Simulation summary

| Formula | System | Functional | Ti-F distance (bond that the reaction breaks) [Å] | Ti-F Mayer bond order (bond that the reaction breaks) | Sn-Cl distance (bond that the reaction breaks) [Å] | Sn-Cl Mayer bond order (bond that the reaction breaks) | Ti-Cl distance (bond that the reaction forms) [Å] | Ti-Cl Mayer bond order (bond that the reaction forms) |
|---|---|---|---|---|---|---|---|---|
| intermediate species in the vapor-phase ligand exchange of TiF₄ with SnCl₄ producing TiClF₃ and SnCl₃F | 2S+1 = 1, both reactant-side and product-side bonds present | ωB97X-D3(BJ) | 2.08 | 0.31 | 2.65 | 0.45 | 2.34 | 0.72 |